Simulation summary

crystal & symmetry & case & functional & IP [eV] \\
\hline
monoclinic AgBi2O3F & No. 11 & (010) slab, thickness t = 5.3 Å & GGA-PBEsol & 5.1 \\
tetragonal ScTe4 & No. 124 & (101) slab, thickness t = 9.7 Å & r2SCAN+SOC & 5.2 \\
RaMg2S3 & Immm & (010) surface, 7.8 Å film & HSE06 hybrid DFT & 5.1 \\
GaAl2N3 & - & slab cut parallel to the (010) plane, film thickness ~14 Å, {110}-oriented with respect to the parent cubic axes & HSEsol & 6.6 \\
Rb2ZrCl2I4 & C2/m & (001) surface, 12.8 Å film & r2SCAN+rVV10 & 5.8 \\
Sb2Te5 & - & neutral vacancy on the Te sublattice (3-fold site) in a sheet, supercell of 35 atoms & GGA-PBEsol & 4.8 \\
CaBiS2Br & C2/m & (010) surface, 4.0 Å film & HSE12 & 7.0 \\
PbZnTe2 & - & atomically thin sheet & HSE06 hybrid DFT & 5.8 \\
ordered InP0.75As0.25 & - & slab cut parallel to the (11-20) plane, ~10 Å slab cut parallel to {110} of the cubic parent structure, with Sb occupying the outermost As sites & GGA-PBEsol & 5.0 \\
tetragonal ordered Ge0.25Si0.75 & No. 115 & (100) slab, slab thickness 13.6 Å, H-passivated & HSE06 hybrid DFT & 4.9 \\
K4CdBi2 & R-3m & (11-20) surface, 9.1 Å film & HSE06 hybrid DFT & 3.3 \\
Rb2PdH2 & I4/mmm & (001) surface, 12.7 Å film & GGA-PBEsol & 2.0 \\